When the reaction [C2H3O2]* + MoOCl4 → Cl* + [C2H3O2]MoOCl3* at a full inhibitor layer of acetic acid (bound by AcOH → C2H3O2* + ½ H2; 5.6 per nm²) on TiN(100) (clean surface) (in-plane cell area 1.78 nm², pressure of the gas 10 Pa) is calculated with transition-state theory on r2SCAN+rVV10 (remark: not checked against measurements; an unconfirmed saddle; each molecule is taken to wait as the bound ion; with estimated vibrations), the log10 of the reverse rate constant in s⁻¹ (400 °C) is 0.3.
When an O atom (bonded to 3 In; 3.05 Å from the defect) at an O vacancy holding two H (charge +2; as one H on metal and a hydroxyl; the missing O was bonded to 3 In; nearest metals In at 2.1 Å, In at 2.1 Å, In at 2.3 Å, In at 3.4 Å and In at 3.6 Å) in amorphous indium-zinc oxide (5:1 In:Zn) is calculated with r2SCAN (remark: not checked against measurements; a learned potential made the glass; includes a lasting rearrangement of the glass; without the cell's charged background, about 0.2 eV higher per unit of positive charge; with the core hole its sign may differ), the initial-state O 1s binding-energy shift (relative to its element's mean in the defect-free film) is -0.59 eV and the initial-state O 1s binding-energy shift (relative to the same atom without the defect) is -0.09 eV.